Simulation summary

Mg5Ag2Zn (space group Pbam), point defect V_Ag×, 32-atom cell | r2SCAN-L | average DOS within approximately ±0.4 eV of the Fermi level: 0.302 states/eV per atom
NiPdAuZn3 (space group I4/mmm) | HISS | average DOS within approximately ±0.4 eV of the Fermi level: 0.242 states/eV per atom | maximum zone-centre phonon frequency ω_max of the modelled cell: 232.9 cm-1
La16Sb4Se11S (space group Fmm2) | HSE12s | average DOS within approximately ±0.4 eV of the Fermi level: 0.460 states/eV per atom
PtPd3Te8 (space group P-3m1), point defect S_Te (site 4 of 4), 12.5% S | r2SCAN+SOC | average DOS within approximately ±0.4 eV of the Fermi level: 0.443 states/eV per atom
Ni5AgIn9 (space group P31m), point defect Cd_In (next to 1 Ag, 6 In and 4 Ni), 5.56% Cd | r2SCAN+rVV10 | average DOS within approximately ±0.4 eV of the Fermi level: 0.311 states/eV per atom
Zr6MnIn2 (space group P-62m), point defect V_Zr× (14-fold site), 27-atom cell | r2SCAN+rVV10 | average DOS within approximately ±0.4 eV of the Fermi level: 0.950 states/eV per atom
LiPtIn2 (space group Fm-3m), point defect V_Li×, 32-atom cell | PBEsol | average DOS within approximately ±0.4 eV of the Fermi level: 0.251 states/eV per atom
NbMoS2Se2, As substituting for S (next to 1 Mo and 2 Nb) in a sheet, 1 in 12 | HSE06 | average DOS within approximately ±0.4 eV of the Fermi level: 0.307 states/eV per atom
Zr4GaSb (space group P4/mcc), point defect Zn_Ga, 1 in 4 | PBEsol | average DOS within approximately ±0.4 eV of the Fermi level: 0.730 states/eV per atom
FeCo11 (space group C2), point defect Mn_Co (site 4 of 4), 1 in 33 | PBEsol (remark: doubtful) | average DOS within approximately ±0.4 eV of the Fermi level: 1.128 states/eV per atom | electron spin polarization in an energy window around EF: -29.67 % | total spin magnetic moment of the cell: 52.36 Bohr magnetons | maximum local spin moment: 2.499 Bohr magnetons
ZrNbTe4 (space group C2/m), point defect Te_Nb×, 36-atom cell | rVV10 | average DOS within approximately ±0.4 eV of the Fermi level: 0.543 states/eV per atom
MgSc2ZrO (space group P4/mmm) | BLYP | average DOS within approximately ±0.4 eV of the Fermi level: 0.664 states/eV per atom
WTiMo2S8 (space group Imm2), point defect S_Mo×, 24-atom cell | HSEsol | average DOS within approximately ±0.4 eV of the Fermi level: 0.229 states/eV per atom
Ta3V3Rh2 (space group R32), point defect Va_Ta×, 32-atom cell | PBEsol | average DOS within approximately ±0.4 eV of the Fermi level: 0.967 states/eV per atom
Co4NiCu3 (space group R-3m), point defect Mn_Co (next to 6 Co and 6 Cu), 1 in 16 | PBEsol | average DOS within approximately ±0.4 eV of the Fermi level: 1.086 states/eV per atom | electron spin polarization in an energy window around EF: -59.64 % | maximum local spin moment: 3.015 Bohr magnetons
FeIr4ZnGa2 (space group P4/mmm), Sn substituting for Ga (site 1 of 2), 1 in 8 | PBEsol (remark: doubtful: the average over energy may be far from the value at the Fermi level itself, and can even change the other way) | average DOS within approximately ±0.4 eV of the Fermi level: 0.472 states/eV per atom | electron spin polarization in an energy window around EF: -43.54 %